monoclinic CsZnInAs2 (cesium zinc indium arsenide) [#12] by r²SCAN -> r2SCAN gap without SOC 0.82 eV